First-principles data

Crystal & Symmetry & measured & Theory & Result \\
\hline
BeThN2 & R-3m & BeThN2 (hexagonal): density = 9.464 g/cm³ (X-ray density) & r2SCAN+rVV10 & calculated density 6.83 g/cc; energy relative to competing phases 122 meV atom⁻¹; cohesive energy 6.44 eV/atom \\
Cd2 O8 Pb3 & P6$_3$mc & - & DFT (r2SCAN) & calculated density 8.38 g/cc; energy relative to competing phases 38 meV atom⁻¹; cohesive energy 3.61 eV/atom \\
CaAlAsO4 & Ccc2 & - & DFT (r2SCAN) & calculated density 3.48 g/cc; energy relative to competing phases 43 meV atom⁻¹; cohesive energy 5.47 eV/atom \\
Ca2AlVO6 & P21/c & - & r2SCAN+rVV10 & calculated density 4.15 g/cc; energy relative to competing phases 25 meV atom⁻¹; cohesive energy 6.20 eV/atom \\
Co3 Fe4 Ni1 & Im$\bar{3}$m & - & DFT (r2SCAN) & calculated density 8.34 g/cc; energy relative to competing phases 43 meV atom⁻¹; cohesive energy 4.84 eV/atom; D(E$_F$) 0.77 per eV per atom \\
Al2 Cs1 Ga2 Sb3 Te2 & P$\bar{4}$m2 & - & r2SCAN+rVV10 & calculated density 4.95 g/cc; energy relative to competing phases 26 meV atom⁻¹; cohesive energy 3.28 eV/atom \\
As2 Cs6 Ni3 P4 & Cmcm & - & DFT (r2SCAN) & calculated density 4.47 g/cc; energy relative to competing phases 9 meV atom⁻¹; cohesive energy 3.06 eV/atom \\
Ca2 O12 Re2 W1 & C2/c & - & DFT (r2SCAN) & calculated density 5.65 g/cc; energy relative to competing phases 27 meV atom⁻¹; cohesive energy 5.99 eV/atom \\
zircon-type scandium vanadate & - & density = 3600 kg/m³, or 3.6 g/cm³ & r2SCAN+rVV10 & calculated density 3.81 g/cc; energy relative to competing phases -81 meV atom⁻¹; cohesive energy 6.61 eV/atom \\
Ru1 Te1 Ti1 & F$\bar{4}$3m & - & r2SCAN+rVV10 & calculated density 8.15 g/cc; energy relative to competing phases 42 meV atom⁻¹; cohesive energy 5.39 eV/atom \\
Hf3CN & Fddd & - & DFT (r2SCAN) & calculated density 13.00 g/cc; energy relative to competing phases -4 meV atom⁻¹; cohesive energy 7.64 eV/atom; D(E$_F$) 0.34 per eV per atom \\
Be1 Cu1 & P2$_1$3 & - & DFT (r2SCAN) & calculated density 6.16 g/cc; energy relative to competing phases 82 meV atom⁻¹; cohesive energy 3.88 eV/atom; D(E$_F$) 0.30 per eV per atom \\
B1 Ca2 Pt6 & Fm$\bar{3}$m & - & DFT (r2SCAN) & calculated density 14.61 g/cc; cohesive energy 5.75 eV/atom; D(E$_F$) 0.45 per eV per atom \\
In$_3$SbTe$_2$ (IST) & Immm & - & DFT (r2SCAN) & calculated density 6.79 g/cc; energy relative to competing phases 86 meV atom⁻¹; cohesive energy 2.69 eV/atom; D(E$_F$) 0.28 per eV per atom \\
Ca$_3$In$_2$Si$_3$O$_{12}$ garnet & - & - & DFT (r2SCAN) & calculated density 4.44 g/cc; energy relative to competing phases -19 meV atom⁻¹; cohesive energy 5.90 eV/atom \\
HfB (hafnium monoboride) & R$\bar{3}$m & HfB (phase not stated): density = 12.8 g/cm³ & DFT (r2SCAN) & calculated density 11.90 g/cc; energy relative to competing phases 28 meV atom⁻¹; cohesive energy 7.05 eV/atom; D(E$_F$) 0.30 per eV per atom \\